Simulation summary

bare C54-TiSi2(001), surface Ti atom (bonded to H and 8 Si, and to Ge of the adsorbate; level with the adsorbate-free surface's top heavy atom) beside reacted GeH4 (split into GeH3 (on Si and Ti) and H (on Si and Ti)), coverage 0.64 per nm²; RPBE ΔSCF on r²SCAN+rVV10 geometries (remark: its lab check passed, but had no case like this; the thin slab distorts; the surface is metastable, as it has a lower form; other products may be lower); Ti 2p3/2 CLS relative to the substrate component: 0.34 eV
bare TiN(100), surface Ti atom (bonded to H and 5 N; 0.1 Å above the adsorbate-free surface's top heavy atom) beside reacted HCl (split into Cl (on Ti) and H (on Ti)), coverage 0.86 per nm²; r²SCAN ΔSCF on r²SCAN+rVV10 geometries (remark: its lab check passed, but had no case like this; other products may be lower); Ti 2p3/2 CLS relative to the substrate component: 0.30 eV; Ti 2p3/2 CLS in the initial-state approximation, relative to the substrate peak: 0.21 eV; Ti 2p3/2 core-level shift from the substrate line (final-state part only): 0.09 eV
hydroxylated anatase TiO2(001), with 4.7 terminal OH per nm², Ti atom (in Cl2HOTi; bonded to O and 2 Cl, and to 2 O of the surface) of the adsorbed product of the step O-TiCl3* + H2O → O-TiCl2(OH)* + HCl (earlier: TiCl4 binds at O-H and loses Cl as HCl), coverage 0.78 per nm²; r²SCAN ΔSCF on r²SCAN+rVV10 geometries (remark: not checked against measurements; the real surface's full reconstruction is left out; the product may have lower forms; less sure, as electrons probably drifted into a level that the hole pulls down; less sure for a transition metal in a compound); XPS chemical shift of Ti 2p3/2 vs. Ti bonded to 4 Cl in TiCl₄(g): -1.46 eV; final-state term of ΔBE(Ti 2p3/2) vs. gas-phase TiCl₄ (reference Ti bonded to 4 Cl): -1.13 eV